DFT results

## (101) surface of α-cristobalite SiO<sub>2</sub> with 4.9 Q³ silanols/nm², band of the bend of OH bonded to Si (mixed with the Si-O stretch of OH bonded to Si; motion of the slab's own bonds; one mode per cell) at the reacting site before the step O-H* + Ru(EtCp)(dmpd) → O-Ru(EtCp)* + Hdmpd (dmpd = 2,4-dimethylpentadienyl), 1.6 nm² per periodic cell
r2SCAN+rVV10 results
remark: such values missed their lab check in r2SCAN+rVV10
harmonic wavenumber: 983 cm-1